octafluorocyclobutane adsorbed on amorphous InGaZnO4 with 6.9 OH per nm², adsorbed as the whole molecule, 0.86 per square nanometre
functional: r²SCAN+rVV10
remark: one small patch, and a learned potential made the glass; the surface is metastable, as it has a lower form
min. nonbonded d(F···Ga), F in adsorbate, Ga in surface: 2.90 Å
largest change in C–F bond distance upon adsorption: 0.010 Å